Al2GaPSb2 (space group #44) by MS-PBEl => harmonic average of the effective mass of holes over crystal directions 0.188 m_e
Cd4MgSe5 (space group #8) by vdW-DF-cx => harmonic average of the effective mass of holes over crystal directions 0.262 m_e
silicon phosphide (space group #160), 2D sheet, number of layers: 2 by HSE06+D3 (remark: doubtful: two programs disagree under rVV10) => harmonic average of the effective mass of holes over crystal directions 3.666 m_e
Pt2SnO6 (space group #12) by rVV10 => harmonic average of the effective mass of holes over crystal directions 2.089 m_e, arithmetic mean of the Voigt and Reuss shear moduli 49.67 GPa, VRH Young's modulus 124.5 GPa, Poisson's ratio (Voigt–Reuss–Hill average) 0.254